Computed values

| Formula | Space group | System | Functional | Result |
|---|---|---|---|---|
| ordered Ta₀.₅Nb₀.₅Si₂ | P2, no. 3 | aluminum at the silicon position (site 1 of 8), 4.17% Al | DFT (r2SCAN) | density of states within about 0.4 eV of the Fermi energy 0.289 states/eV per atom |
| MgBeZn₂S₄ | R3m, no. 160 | neutral vacant zinc site (site 1 of 2), 32-atom cell, from the pure elements | SevenNet-0 (machine-learned potential) | formation enthalpy 3.43 eV |